First-principles data

r2SCAN+rVV10 run on Au (110)/ZnSb (001), fit 4 (remark: this method failed a lab check: work of separation) finished: work of separation = 1.53 J/m2